First-principles data

| Formula | Symmetry | Method | Result |
|---|---|---|---|
| CsAgGa2Cl8 | P-3, No. 147 | r²SCAN+rVV10 | hole mass (in the ab plane) 7.8 m_e; hole mass (along c) 12 m_e |
| Pt4AuZn10 | R-3m | r2SCAN | volume 17.3 Å³/atom |